[HSE06 on r2SCAN geometries] low-density non-crystalline InGaZnO4 (mass density 5.24 g/cm³), In atom (bonded to 6 O at 2.10 to 2.33 Å), non-defective cell, melt-quench realization 2 (remark: such values missed their lab check, which had only other elements; a learned potential made the glass; the sign means little, as η is near 1): ¹¹⁵In quadrupole coupling C_Q (eQV_zz/h) = 57 MHz